compound; symmetry; method; width of hyperbolic range [eV]; mean interband ε2 from 800 to 2500 nm
MgRh3Zn4; P4/mmm; DFT (r2SCAN); 0.00; 27
Sc6Ni2Al; Immm; DFT (r2SCAN); 0.00; 41
Cu7Cd4As; Pnnm; DFT (r2SCAN); 0.00; 53
Gd3Rh2Ag; P4/mmm; DFT (r2SCAN); 0.00; 30
Sc6Ir2In; Immm; DFT (r2SCAN); 0.00; 38
Y2Pt4AuGe3; P-4m2; DFT (r2SCAN); 0.00; 35
Ba2Ag3ZnGa4; P-4m2; DFT (r2SCAN); 0.00; 36
CaY2Ir9; R-3m; DFT (r2SCAN); 0.00; 57
Zr2RhZn; P4/mmm; DFT (r2SCAN); 0.00; 37
Sr3Pd4Al4; Immm; DFT (r2SCAN); 0.00; 32
CuGa5; P21/m; DFT (r2SCAN); 0.00; 71
PdSn6Bi2; P-62m; r²SCAN+rVV10; 0.00; 89